Task: estimate the r2SCAN result for amorphous (SiO2)0.765(Y2O3)0.16(B2O3)0.074 (remark: a learned potential made the glass).
Answer: total dielectric constant (electronic + ionic) 7.151

Q: What does r2SCAN+rVV10 give for amorphous B0.38Y0.34Si0.28O0.786N0.569 (remark: a learned potential made the glass)?
A: The mass per unit volume is 3.703 g cm⁻³, the Young's modulus is 109.271 GPa, the mean coordination of the cations is 4.478, the average bond length is 1.957 Å and the energy of formation ΔEf is -2.372 eV atom⁻¹.

Task: estimate the r2SCAN+rVV10 result for amorphous (In2O3)0.37(SnO2)0.411(ZnO)0.219 (remark: a learned potential made the glass).
Answer: electronic dielectric constant εel 4.40 and static dielectric constant (electronic + ionic) 15.6

Task: estimate the r2SCAN+rVV10 result for amorphous (TiO2)0.674(SiO2)0.257(La2O3)0.07 (remark: a learned potential made the glass).
Answer: electronic dielectric constant εel 4.30 and static dielectric constant (electronic + ionic) 19.5

Q: What does r2SCAN+rVV10 give for amorphous Ag3.9Sb33.6Te62.5 (at.%) (remark: a learned potential made the glass)?
A: The average BEC of Ag is 1.04 e, the average BEC of Sb is 2.96 e and the average BEC of Te is -1.66 e.

Q: What does r2SCAN+rVV10 give for amorphous Si81Ca19 oxynitride with 14% N (remark: a learned potential made the glass)?
A: The average BEC of Ca is 2.36 e, the average BEC of N is -2.03 e, the average BEC of O is -1.73 e and the average BEC of Si is 3.16 e.

Task: estimate the HSE06 result for As on O's site in amorphous LaAlO3 (mean over sites) (remark: this method missed its lab check; a learned potential made the glass).
Answer: unrelaxed charge transition level from E_VBM, +1 → 0 in the +1 geometry 5.34 eV, vertical (Franck–Condon) +1 → 0 transition level below the CBM -0.04 eV, unrelaxed charge transition level from E_VBM, 0 → +1 in the 0 geometry 1.09 eV, vertical (Franck–Condon) 0 → +1 transition level below the CBM 4.17 eV, unrelaxed charge transition level from E_VBM, 0 → -1 in the 0 geometry 3.96 eV and vertical (Franck–Condon) 0 → -1 transition level below the CBM 1.31 eV

Q: What does r2SCAN+rVV10 give for amorphous In80W20 oxide (remark: a learned potential made the glass)?
A: The vibrational specific heat (harmonic, T = 500 K) is 0.399 kJ/(kg K) and the vibrational specific heat (harmonic, T = 600 K) is 0.411 kJ/(kg K).

Q: What does r2SCAN+rVV10 give for amorphous Zr55Ta31Nb7Ti7 oxide (remark: a learned potential made the glass; this method failed its lab check; its conductivities tend to be low)?
A: The thermal conductivity (Allen-Feldman, 300 K) is 0.892 W/(m K) and the thermal diffusivity α at 300 K is 0.369 mm²/s.

Q: What does r2SCAN+rVV10 give for amorphous (TiO2)0.717(ZrO2)0.214(Ta2O5)0.07 (remark: a learned potential made the glass)?
A: The average BEC of O is -2.61 e, the average BEC of Ta is 6.48 e, the average BEC of Ti is 5.13 e and the average BEC of Zr is 5.54 e.

Task: estimate the r2SCAN+rVV10 result for amorphous Ge47Te23Se30 (at.%) (remark: a learned potential made the glass).
Answer: vibrational specific heat (harmonic, T = 100 K) 0.212 kJ/(kg K), vibrational specific heat (harmonic, T = 150 K) 0.246 kJ/(kg K), vibrational specific heat (harmonic, T = 200 K) 0.262 kJ/(kg K), vibrational specific heat (harmonic, T = 250 K) 0.270 kJ/(kg K), vibrational specific heat (harmonic, T = 300 K) 0.275 kJ/(kg K) and vibrational specific heat (harmonic, T = 400 K) 0.280 kJ/(kg K)

Task: estimate the r2SCAN result for amorphous W56Mo5N39 (at.%) (remark: a learned potential made the glass; this method failed its lab check).
Answer: total thermal conductivity k (600 K) 6.67 W/(m K)